First-principles data

When H interstitial defect in amorphous InGaZnO4, cooling rate = 3 K/ps is calculated with HSE06 (remark: a learned potential made the glass; not checked against measurements; in r2SCAN it would probably ionise first at some sites), the standard deviation over sites of the lowest single-hop migration barrier for H moving between metal atoms, charge state -1 is 0.36 eV.

When H interstitial in amorphous In-Ga-O (In:Ga = 1:2) is calculated with HSE06 (remark: a learned potential made the glass; not checked against measurements), the std. dev. over sites of the lowest single-hop barrier for the proton to move to another O, charge +1 is 0.35 eV.

When amorphous indium gallium zinc oxide (In:Ga:Zn = 2:1:2 in atomic ratio) with interstitial hydrogen is calculated with HISS (remark: a learned potential made the glass; not checked against measurements), the std. dev. over sites of the lowest single-hop barrier for the proton to move to another O, charge +1 is 0.31 eV.

When H_O (one H on an O site) in amorphous In-Ga-Zn oxide with In:Ga:Zn = 1:3:6 is calculated with DD-PBE0 (remark: a learned potential made the glass; not checked against measurements), the standard deviation over sites of the lowest single-hop barrier, charge +1, from H on metal to a hydroxyl is 0.33 eV and the standard deviation over sites of the lowest single-hop migration barrier for H moving between metal atoms, charge state +1 is 0.58 eV.

We ran DD-PBE0 on H interstitial in amorphous In-Zn-O (In:Zn = 5:1) (remark: a learned potential made the glass; not checked against measurements; in r2SCAN it would probably ionise first at some sites; a larger cell would probably lower r2SCAN's barrier at some sites) and found that its standard deviation over sites of the lowest single-hop migration barrier for H moving between metal atoms, charge state -1 is 0.38 eV.